Simulation summary

We ran the RPA on formation and cohesion (on r2SCAN's orbitals) on SrNb4O6 (space group P4/mmm) and found that its RPA cohesive energy is 6.58 eV per atom and its RPA energy of formation ΔE<sub>f</sub> is -2.566 eV per atom.